Computed values

We ran PBEsol+D3(BJ) on Al$_4$La$_4$SeS [C2/m, #12] and found that its density of states N(E) averaged over approximately E$_F$ ± 0.4 eV is 0.430 states/eV per atom.